Simulation summary

We ran MACE-MPA-0 (machine-learned potential) on intermetallic Ti3Mo3Co7 [R3m] and found that its elastic constant C44 is 59.22 GPa.